First-principles data

formula  space group  functional  remark  energy of mixing from Sr2ScVO6 and Ca2ScVO6 in the I4/m structure [meV/atom]
SrCaScVO6  I-4  PET-MAD-S 1.6+D3(BJ) (machine-learned potential)  doubtful: the cell and its end members may not have kept one structure  4.872